First-principles data

Formula & Space group & Functional & Remark & Formation energy per atom [eV atom⁻¹] \\
\hline
Ba2ZnCd & Fm-3m & r²SCAN & - & -0.2 \\
AgLiPtSb & F-43m, cubic & GGA-PBEsol & - & -0.4 \\
PdCsO₆I & P312, trigonal & r²SCAN & - & -0.8 \\
Ga₇N₃Sb₄ & R3, rhombohedral & GGA-PBEsol & - & 0.0 \\
Na₄SiCN₄ & C2/m, monoclinic & r²SCAN & - & -0.4 \\
InNb₄SiC₂ & P-6m2, hexagonal & r²SCAN & - & -0.6 \\
Ga₂Al₂P₂NSb & Pmm2, orthorhombic & GGA-PBEsol & - & -0.3 \\
NiAuHf₂ & Amm2, orthorhombic & SevenNet-0 (machine-learned potential) & - & -0.5 \\
RhZrHf₂ & P4/mmm, tetragonal & r2SCAN-L & - & -0.4 \\
CoBi2O6 & P-31m & r2SCAN+rVV10 & - & -0.9 \\
AgCuHgSnTe4 & I-4 & r²SCAN & - & -0.2 \\
BaAuSeF & P4/nmm & r²SCAN & - & -2.1 \\
ordered Mg₀.₅Cd₀.₅S & I-42d, tetragonal & HSE & - & -1.2 \\
BiNi₄In₄Sb₃ & P-43m, cubic & DFT-LDA & doubtful: it includes the strain energy of another functional's geometry & -0.2 \\
AgSbSe & C2/m, monoclinic & GGA-PBEsol & - & 0.0 \\
AgRuW₂ & Cmmm, orthorhombic & HSE & - & 0.5 \\
ordered Ag₂GeSTe₁.₅Se₀.₅ & P1, triclinic & HSE & - & -0.2 \\
ordered Sn₀.₂₅Si₀.₃₇₅Ge₀.₃₇₅ & Pm, monoclinic & r2SCAN+rVV10 & doubtful: it includes the strain energy of another functional's geometry & 0.1 \\
HfBaAs₂O₈ & P-3, trigonal & HSE & - & -2.3 \\
AlCa₂Si₃ & Imm2, orthorhombic & BEEF-vdW & - & -0.3 \\
AsOBr & P4/nmm, tetragonal & SevenNet-0+D3(BJ) (machine-learned potential) & - & -0.8 \\
AlB₄P₅ & R3m, rhombohedral & HSE & - & -0.3 \\
Cd₃S₂Se & R3m, rhombohedral & r²SCAN & - & -0.8 \\
GaZn₂Sc₃ & P4/mmm, tetragonal & DFT-LDA & doubtful: it includes the strain energy of another functional's geometry & -0.5 \\